First-principles data

Formula; Case; Functional; Remark; Relative energy with respect to the ferroelectric Pca2_1 phase [meV per formula unit]
monoclinic (P21/c) Hf0.5Zr0.5O2 with Gd on 6.25% of the cation sites, Ti on 3.12% of the cation sites and compensating vacancies on 1.56% of the O sites; stress-free, one quasi-random Zr15Hf14Gd2TiO63 cell; LDA; not checked against measurements; -35.6